Computed values

Q: What does vdW-DF-cx give for the (100) surface of PdNi (Pmmn) (8.1 Å film) (remark: doubtful: it includes the strain energy of another functional's geometry)?
A: The surface energy is 2.4 J m⁻².

Q: What does DFT (r2SCAN) give for the (11-20) face of trigonal ordered Hg<sub>0.5</sub>Zn<sub>0.5</sub>Se (#156) (4.1 Å film)?
A: The surface energy is 0.2 J m⁻².